Simulation summary

r2SCAN meta-GGA predicts that Al5P2Sb3 (R3m) has an average volume per atom of 25.7 Å^3/atom.
PET-OMAD-S (machine-learned potential) predicts that Na2Se4SnZr (P2/m) has an average volume per atom of 24.4 Å^3/atom.
MS1 predicts that BiIn4N2P (P3m1) has an average volume per atom of 22.4 Å^3/atom.
HSE06 hybrid DFT gives Au2HfRb2S4 (C222) an average volume per atom of 27.4 Å^3/atom.